a-In2O3, O atom (bonded to 4 In; 2.91 Å from the defect) at interstitial H (charge -1; as a hydroxyl; nearest metals In at 2.5 Å, In at 2.6 Å, In at 2.7 Å, In at 2.8 Å and In at 2.9 Å) | HSE06 on r2SCAN geometries (remark: such values missed their lab check; a learned potential made the glass; it may ionize in a larger cell; metals trap two of the electrons, and in HSE06 such forms are almost never as stable as charge +1; includes a lasting rearrangement of the glass) | quadrupole coupling C_Q of ¹⁷O 1.84 MHz
amorphous ternary oxide containing indium and gallium in a mole ratio of 1 to 2, O atom (bonded to 1 In and 2 Ga; 3.15 Å from the defect) at an O vacancy (charge +2; the missing O was bonded to 1 In and 2 Ga; nearest metals In at 2.1 Å, Ga at 2.2 Å, Ga at 2.4 Å, Ga at 3.0 Å and Ga at 3.7 Å) | r2SCAN (remark: such values missed their lab check; a learned potential made the glass; includes a lasting rearrangement of the glass) | quadrupole coupling C_Q of ¹⁷O 4.89 MHz | field-gradient asymmetry η 0.36
amorphous ternary oxide containing indium and gallium in a mole ratio of 2 to 1, O atom (bonded to 2 In and 2 Ga; 2.55 Å from the defect) at an O vacancy (charge 0; the missing O was bonded to 2 In and 2 Ga; nearest metals In at 1.7 Å, Ga at 1.7 Å, In at 2.1 Å, Ga at 2.9 Å and Ga at 3.6 Å) | r2SCAN (remark: such values missed their lab check; a learned potential made the glass; includes a lasting rearrangement of the glass) | quadrupole coupling C_Q of ¹⁷O 0.73 MHz | field-gradient asymmetry η 0.48
amorphous Ga-Zn oxide (Ga:Zn = 5:1), O atom (bonded to 3 Ga; 3.33 Å from the defect) at an O vacancy (charge +2; the missing O was bonded to 3 Ga; nearest metals Ga at 2.0 Å, Ga at 2.1 Å, Ga at 2.7 Å, Ga at 2.9 Å and Ga at 3.3 Å) | HSE06 on r2SCAN geometries (remark: such values missed their lab check; a learned potential made the glass; includes a lasting rearrangement of the glass) | quadrupole coupling C_Q of ¹⁷O 4.73 MHz
amorphous indium gallium zinc oxide with an atomic ratio of In:Ga:Zn = 5:1:6, O atom (bonded to 2 In and 2 Zn; to 2 In and 1 Zn without the defect; 2.60 Å from the defect) at interstitial H (charge +1; as a hydroxyl; nearest metals Zn at 2.2 Å, In at 2.5 Å, Zn at 2.5 Å, In at 2.5 Å and In at 2.6 Å) | r2SCAN (remark: such values missed their lab check; a learned potential made the glass) | quadrupole coupling C_Q of ¹⁷O -2.39 MHz | field-gradient asymmetry η 0.32
amorphous InGaZnO4, O atom (bonded to 1 In and 2 Ga; 2.81 Å from the defect) at an O vacancy with one H 2.6 Å away (charge -1; as H on metal; the missing O was bonded to 1 In, 1 Ga and 1 Zn; the metals nearest to the vacant site are In at 1.5 Å, Ga at 1.6 Å, Ga at 2.6 Å, Ga at 3.5 Å and Ga at 3.6 Å) | LAK on r2SCAN geometries (remark: such values missed their lab check; a learned potential made the glass; the structure isn't a minimum in HSE06; metals trap two of the electrons, and in HSE06 such forms are almost never as stable as charge +1) | quadrupole coupling C_Q of ¹⁷O 3.17 MHz
amorphous In-Ga-Zn oxide (In:Ga:Zn = 1:2:1), O atom (bonded to 1 In and 2 Ga; 3.16 Å from the defect) at interstitial H (charge +1; as a hydroxyl; nearest metals Ga at 2.4 Å, Ga at 2.8 Å, Ga at 2.8 Å, Zn at 2.8 Å and Ga at 2.9 Å) | HSE06 on r2SCAN geometries (remark: such values missed their lab check; a learned potential made the glass; includes a lasting rearrangement of the glass) | quadrupole coupling C_Q of ¹⁷O 5.97 MHz
amorphous ternary oxide containing gallium and zinc in a mole ratio of 2 to 1, O atom (bonded to 2 Ga and 1 Zn; 2.55 Å from the defect) at an O vacancy (charge +2; the missing O was bonded to 3 Ga and 1 Zn; nearest metals Ga at 2.4 Å, Ga at 2.4 Å, Ga at 2.5 Å, Zn at 2.7 Å and Zn at 3.0 Å) | HSE06 on r2SCAN geometries (remark: such values missed their lab check; a learned potential made the glass; includes a lasting rearrangement of the glass; the sign means little, as η is near 1) | quadrupole coupling C_Q of ¹⁷O -5.83 MHz
amorphous ternary oxide containing gallium and zinc in a mole ratio of 1 to 5, O atom (bonded to 1 Ga and 2 Zn; 3.53 Å from the defect) at an O vacancy holding one H (charge -1; as H on metal; the missing O was bonded to 2 Ga and 1 Zn; nearest metals Ga at 1.4 Å, Ga at 1.6 Å, Zn at 1.7 Å, Zn at 3.2 Å and Zn at 3.3 Å) | LAK on r2SCAN geometries (remark: such values missed their lab check; a learned potential made the glass; it may ionize in a larger cell; metals trap two of the electrons, and in HSE06 such forms are almost never as stable as charge +1) | quadrupole coupling C_Q of ¹⁷O 4.91 MHz
amorphous ternary oxide containing indium and zinc in a mole ratio of 1 to 5, O atom (bonded to 4 Zn; 3.32 Å from the defect) at interstitial H (charge -1; as H on metal; nearest metals Zn at 1.7 Å, Zn at 1.7 Å, Zn at 1.9 Å, Zn at 3.1 Å and Zn at 3.2 Å) | LAK on r2SCAN geometries (remark: such values missed their lab check; a learned potential made the glass; usually not the lowest form at this charge) | quadrupole coupling C_Q of ¹⁷O 2.57 MHz
amorphous indium gallium zinc oxide with an atomic ratio of In:Ga:Zn = 2:1:2, O atom (bonded to 2 In and 1 Zn; 1.73 Å from the defect) at interstitial H (charge -1; as a hydroxyl; nearest metals Zn at 2.5 Å, In at 2.8 Å, In at 3.0 Å, In at 3.1 Å and Zn at 3.2 Å) | HSE06 on r2SCAN geometries (remark: such values missed their lab check; a learned potential made the glass; metals trap two of the electrons, and in HSE06 such forms are almost never as stable as charge +1) | quadrupole coupling C_Q of ¹⁷O 3.10 MHz
a-Ga2O3, O atom (of a hydroxyl; neighbours Ga at 1.91 Å (which has 4 O), Ga at 2.05 Å (6 O), Ga at 2.30 Å (6 O); H at 0.976 Å; 0.98 Å from the defect) at interstitial H (charge +1; as a hydroxyl; nearest metals Ga at 2.3 Å, Ga at 2.4 Å, Ga at 2.7 Å, Ga at 2.7 Å and Ga at 3.0 Å) | r2SCAN (remark: such values missed their lab check; a learned potential made the glass; the sign means little, as η is near 1) | quadrupole coupling C_Q of ¹⁷O -5.70 MHz | field-gradient asymmetry η 0.96
amorphous indium gallium zinc oxide with an atomic ratio of In:Ga:Zn = 2:3:1, O atom (bonded to 2 Ga and 1 Zn; 2.69 Å from the defect) at an O vacancy holding one H (charge -1; as H on metal; the missing O was bonded to 1 In and 2 Ga; nearest metals Ga at 1.7 Å, In at 1.8 Å, Ga at 2.1 Å, Ga at 3.0 Å and Ga at 3.5 Å) | LAK on r2SCAN geometries (remark: such values missed their lab check; a learned potential made the glass; the structure isn't a minimum in HSE06; metals trap two of the electrons, and in HSE06 such forms are almost never as stable as charge +1; includes a lasting rearrangement of the glass) | quadrupole coupling C_Q of ¹⁷O 4.62 MHz
amorphous indium gallium zinc oxide with an atomic ratio of In:Ga:Zn = 4:1:1, O atom (bonded to 3 In and 1 Zn; 3.75 Å from the defect) at two interstitial H from a split H2 (charge 0; as one H on metal and a hydroxyl; the metals nearest to either H are In at 1.8 Å, In at 2.6 Å, In at 2.6 Å, In at 2.6 Å and In at 2.7 Å) | r2SCAN (remark: such values missed their lab check; a learned potential made the glass) | quadrupole coupling C_Q of ¹⁷O 1.76 MHz | field-gradient asymmetry η 0.22
amorphous Ga-Zn oxide (Ga:Zn = 1:1), O atom (bonded to 1 Ga and 3 Zn; 3.27 Å from the defect) at an O vacancy (charge +2; the missing O was bonded to 2 Ga and 2 Zn; nearest metals Ga at 1.8 Å, Ga at 2.0 Å, Zn at 2.1 Å, Zn at 2.6 Å and Zn at 3.4 Å) | HSE06 on r2SCAN geometries (remark: such values missed their lab check; a learned potential made the glass) | quadrupole coupling C_Q of ¹⁷O 2.23 MHz
amorphous In-Ga-Zn oxide (In:Ga:Zn = 3:1:1), O atom (bonded to 2 In, 1 Ga and 1 Zn; 2.72 Å from the defect) at interstitial H (charge +1; as a hydroxyl; nearest metals Zn at 2.3 Å, In at 2.6 Å, In at 2.6 Å, In at 2.6 Å and In at 3.0 Å) | r2SCAN (remark: such values missed their lab check; a learned potential made the glass; the structure isn't a minimum in HSE06; includes a lasting rearrangement of the glass) | quadrupole coupling C_Q of ¹⁷O 2.12 MHz | field-gradient asymmetry η 0.79
amorphous ternary oxide containing indium and gallium in a mole ratio of 1 to 1, O atom (bonded to 1 In and 2 Ga; 3.75 Å from the defect) at an O vacancy (charge +2; the missing O was bonded to 3 In; nearest metals In at 2.7 Å, In at 2.7 Å, Ga at 2.8 Å, In at 2.9 Å and In at 3.2 Å) | r2SCAN (remark: such values missed their lab check; a learned potential made the glass) | quadrupole coupling C_Q of ¹⁷O 6.07 MHz | field-gradient asymmetry η 0.12
amorphous indium gallium zinc oxide with an atomic ratio of In:Ga:Zn = 3:2:1, O atom (bonded to 3 In and 1 Zn at 2.04 to 2.23 Å), defect-free, quenched sample 6 | r2SCAN with semicore states (remark: such values missed their lab check; a learned potential made the glass) | quadrupole coupling C_Q of ¹⁷O -2.13 MHz
amorphous ternary oxide containing indium and zinc in a mole ratio of 2 to 1, O atom (bonded to 2 In and 2 Zn; 2.90 Å from the defect) at interstitial H (charge +1; as a hydroxyl; nearest metals In at 2.7 Å, In at 2.8 Å, Zn at 2.8 Å, In at 2.9 Å and In at 3.1 Å) | HSE06 on r2SCAN geometries (remark: such values missed their lab check; a learned potential made the glass) | quadrupole coupling C_Q of ¹⁷O 2.41 MHz
amorphous indium gallium zinc oxide with an atomic ratio of In:Ga:Zn = 1:1:4, O atom (bonded to 1 In and 3 Zn; 2.43 Å from the defect) at an O vacancy (charge +2; the missing O was bonded to 1 Ga and 2 Zn; nearest metals Zn at 2.1 Å, Zn at 2.3 Å, Ga at 2.9 Å, Zn at 3.1 Å and Zn at 3.2 Å) | r2SCAN (remark: such values missed their lab check; a learned potential made the glass) | quadrupole coupling C_Q of ¹⁷O 2.61 MHz | field-gradient asymmetry η 0.68
amorphous ternary oxide containing gallium and zinc in a mole ratio of 1 to 2, O atom (bonded to 1 Ga and 2 Zn; 3.19 Å from the defect) at an O vacancy holding two H (charge +2; as one H on metal and a hydroxyl; the missing O was bonded to 1 Ga and 3 Zn; nearest metals Ga at 1.7 Å, Zn at 2.3 Å, Zn at 2.8 Å, Zn at 3.0 Å and Zn at 3.4 Å) | r2SCAN (remark: such values missed their lab check; a learned potential made the glass) | quadrupole coupling C_Q of ¹⁷O 4.61 MHz | field-gradient asymmetry η 0.83
amorphous ternary oxide containing indium and gallium in a mole ratio of 3 to 1, O atom (bonded to 1 In and 2 Ga at 1.93 to 2.04 Å), defect-free, quenched sample 5 | r2SCAN with semicore states (remark: such values missed their lab check; a learned potential made the glass) | quadrupole coupling C_Q of ¹⁷O 5.16 MHz
amorphous indium gallium zinc oxide with an atomic ratio of In:Ga:Zn = 1:1:2, O atom (bonded to 2 In and 2 Zn; 2.79 Å from the defect) at an O vacancy (charge 0; the missing O was bonded to 1 In, 1 Ga and 2 Zn; nearest metals Ga at 1.6 Å, In at 1.6 Å, Zn at 2.7 Å, Zn at 2.9 Å and Ga at 3.1 Å) | HSE06 on r2SCAN geometries (remark: such values missed their lab check; a learned potential made the glass) | quadrupole coupling C_Q of ¹⁷O 1.75 MHz
amorphous ternary oxide containing indium and gallium in a mole ratio of 1 to 5, O atom (bonded to 2 In and 2 Ga; 3.21 Å from the defect) at an O vacancy (charge 0; the missing O was bonded to 1 In and 2 Ga; nearest metals Ga at 1.5 Å, In at 1.8 Å, Ga at 2.3 Å, Ga at 3.2 Å and Ga at 3.4 Å) | LAK on r2SCAN geometries (remark: such values missed their lab check; a learned potential made the glass) | quadrupole coupling C_Q of ¹⁷O -1.86 MHz
amorphous In-Zn oxide (In:Zn = 5:1), O atom (bonded to 3 In; 2.17 Å from the defect) at interstitial H (charge +1; as a hydroxyl; nearest metals Zn at 2.4 Å, In at 2.7 Å, In at 2.8 Å, In at 3.0 Å and In at 3.5 Å) | r2SCAN (remark: such values missed their lab check; a learned potential made the glass) | quadrupole coupling C_Q of ¹⁷O 5.02 MHz | field-gradient asymmetry η 0.75
amorphous indium gallium zinc oxide with an atomic ratio of In:Ga:Zn = 5:1:3, O atom (bonded to 4 In; 3.47 Å from the defect) at an O vacancy with one H 2.5 Å away (charge -1; as H on metal; the missing O was bonded to 3 In and 1 Zn; the metals nearest to the vacant site are In at 1.6 Å, In at 1.8 Å, Zn at 2.7 Å, In at 2.7 Å and In at 3.3 Å) | HSE06 on r2SCAN geometries (remark: such values missed their lab check; a learned potential made the glass; metals trap two of the electrons, and in HSE06 such forms are almost never as stable as charge +1) | quadrupole coupling C_Q of ¹⁷O 3.98 MHz
amorphous indium gallium zinc oxide with an atomic ratio of In:Ga:Zn = 1:3:6, O atom (bonded to 2 Ga and 1 Zn at 1.83 to 1.95 Å), defect-free, quenched sample 5 | LAK on r2SCAN geometries (remark: such values missed their lab check; a learned potential made the glass) | quadrupole coupling C_Q of ¹⁷O 4.72 MHz
amorphous In-Ga-Zn oxide (In:Ga:Zn = 2:1:3), O atom (bonded to 1 In and 3 Zn; 3.36 Å from the defect) at an O vacancy (charge +2; the missing O was bonded to 1 Ga and 3 Zn; nearest metals Zn at 2.2 Å, Ga at 2.2 Å, Zn at 2.2 Å, Zn at 2.6 Å and Ga at 3.2 Å) | LAK on r2SCAN geometries (remark: such values missed their lab check; a learned potential made the glass; includes a lasting rearrangement of the glass) | quadrupole coupling C_Q of ¹⁷O -1.73 MHz
amorphous indium gallium zinc oxide with an atomic ratio of In:Ga:Zn = 1:4:1, O atom (bonded to 1 In and 2 Ga; 3.49 Å from the defect) at an O vacancy holding one H (charge -1; as H on metal; the missing O was bonded to 2 Ga and 1 Zn; nearest metals Zn at 1.6 Å, Ga at 1.7 Å, Ga at 1.9 Å, Ga at 3.2 Å and Ga at 3.2 Å) | HSE06 on r2SCAN geometries (remark: such values missed their lab check; a learned potential made the glass; metals trap two of the electrons, and in HSE06 such forms are almost never as stable as charge +1) | quadrupole coupling C_Q of ¹⁷O 4.41 MHz
amorphous indium gallium zinc oxide with an atomic ratio of In:Ga:Zn = 2:1:1, O atom (bonded to 4 In; 3.75 Å from the defect) at interstitial H (charge -1; as a hydroxyl; nearest metals Zn at 2.6 Å, In at 2.7 Å, In at 3.0 Å, In at 3.1 Å and In at 3.1 Å) | LAK on r2SCAN geometries (remark: such values missed their lab check; a learned potential made the glass; metals trap two of the electrons, and in HSE06 such forms are almost never as stable as charge +1; includes a lasting rearrangement of the glass) | quadrupole coupling C_Q of ¹⁷O 1.23 MHz
amorphous ternary oxide containing indium and zinc in a mole ratio of 1 to 2, O atom (bonded to 1 In and 3 Zn; 2.60 Å from the defect) at an O vacancy holding two H (charge 0; as two H on metals; the missing O was bonded to 1 In and 3 Zn; nearest metals Zn at 1.8 Å, In at 1.8 Å, Zn at 2.2 Å, Zn at 2.7 Å and In at 3.2 Å) | r2SCAN (remark: such values missed their lab check; a learned potential made the glass) | quadrupole coupling C_Q of ¹⁷O 3.47 MHz | field-gradient asymmetry η 0.81
amorphous indium gallium zinc oxide with an atomic ratio of In:Ga:Zn = 1:3:2, O atom (bonded to 1 In, 1 Ga and 2 Zn at 1.86 to 2.20 Å), defect-free, quenched sample 6 | LAK on r2SCAN geometries (remark: such values missed their lab check; a learned potential made the glass) | quadrupole coupling C_Q of ¹⁷O 4.08 MHz